| Crystal | Symmetry | Method | Remark | Result |
|---|---|---|---|---|
| tetragonal MnLiKTe2 | I-4m2 | r²SCAN | - | theoretical energy gap 2.0 eV |
| orthorhombic Nb6Ti3Se | Cmcm | r²SCAN+rVV10 | - | decomposition energy ΔEd (compound minus competing phases) 45 meV atom⁻¹; Fermi-level density of states 1.10 per eV per atom |
| tetragonal ZnHgSiS4 | I-4 | r²SCAN+rVV10 | - | formation energy -0.7 eV/atom |
| rhombohedral Mo2CaB6 | R-3m | PBE | - | calculated density 5.52 g cm⁻³; decomposition energy ΔEd (compound minus competing phases) 47 meV atom⁻¹; cohesive energy 6.18 eV/atom; Fermi-level density of states 0.12 per eV per atom |
| orthorhombic GaTl2Pd3Lu3 | Amm2 | r²SCAN | - | mean atomic volume 20 Å^3/atom |
| triclinic Mn5Ni3K4O18 | P1 | r²SCAN+U | the magnetic order is undecided | maximum local magnetic moment 2.50 μ_B; saturation magnetization 0.09 T; FM stabilisation energy against the most favourable competing order -12 meV per magnetic atom |
| MoO(OH) | R3m | r²SCAN+U | - | total magnetic moment per atom 0.0 μ_B/atom |
| monoclinic BiSrO2I | P21/m | r²SCAN+rVV10 | - | calculated density 6.14 g cm⁻³; decomposition energy ΔEd (compound minus competing phases) 40 meV atom⁻¹; cohesive energy 4.35 eV/atom |
| TlScMo2O8 | P-3m1 | r²SCAN | - | mean atomic volume 18 Å^3/atom |
| orthorhombic sodium beryllate | Ibam | an optimally tuned hybrid | - | theoretical energy gap 7.3 eV |
| NaRhGeO4 | Imma | the RPA on the volume (on PBEsol's orbitals) | - | equilibrium volume V0 within the random phase approximation (RPA) 11.33 Å^3/atom |
| monoclinic TiAgRbF7 | P21 | r²SCAN+U | - | theoretical smallest valence-to-conduction band separation at the same k-point 0.86 eV |
| tetragonal In7Pt2U | I4/mmm | r²SCAN | - | total magnetic moment per atom 0.0 μ_B/atom |
| tetragonal SrBaO2 | P4/mmm | r²SCAN | - | formation energy -2.8 eV/atom |
| cubic MnZn3Se4 | P-43m | PBEsol+DMFT at 600 K | - | proportion of states on the magnetic ions at that gap's poorer edge 0.0 % |
| triclinic YTlI4 | P-1 | r²SCAN | - | calculated density 4.77 g cm⁻³; decomposition energy ΔEd (compound minus competing phases) 30 meV atom⁻¹; cohesive energy 3.20 eV/atom |